DFT results

Within vdW-DF3-opt2, Ba4RbCs3As2Sb2 in I4mm (remark: doubtful: it includes the strain energy of another functional's geometry) is found to have an energy of mixing from Cs2Ba2AsSb and Rb2Ba2AsSb in the P4mm structure of 0.222 meV/atom.
Ba4Rb3CsAs2Sb2 in I4mm was studied in HSE, where its energy of mixing from Cs2Ba2AsSb and Rb2Ba2AsSb in the P4mm structure equals 1.000 meV/atom.